Computed values

We ran r2SCAN on the (001) face of La3FeC3 (space group Cmcm) (8.2 Å thick film) (remark: doubtful) and found that its γ_surf is 0.95 J/m^2. We ran BEEF-vdW on Mg3Y3AgCuZn (space group P3) and found that its mean density of states in a window of roughly ±0.4 eV centred on E_F is 0.862 states/eV per atom.